crystal, method, supersaturation [eV]
"CuGaSe2 with Na impurities at 10^18 cm⁻³, obtained under growth conditions of T = 575 °C, anion share 0.9 and Cu share 0.9", VASP (PBEsol), -0.122
10^17.8 cm⁻³ Cd-doped InSe from growth at 650 °C and anion share 0.9, HSE06 defect energies in mass action, 0.188